First-principles data

crystal & functional & remark & migration energy of the substitutional molybdenum–rhodium vacancy complex [eV] \\
\hline
bulk diffusion of Mo in Rh & RPBE & the same calculation in r2SCAN missed its lab check & 2.06 \\